Calculated properties

CaCu2O4 (I41/a) by r²SCAN+U => shear modulus 59 GPa, Young's modulus 153 GPa